DFT results

BaGeSi3O9 (space group Ama2); r2SCAN; E_form -2.83 eV atom⁻¹